With DFT (r2SCAN), we obtain for Ca2Ir2Si in C2/c, no. 15 a density of 8.11 g/cm³, an energy above competing phases of -70 meV/atom, a cohesive energy of 5.42 eV/atom and a states at Fermi level of 0.23 per eV per atom.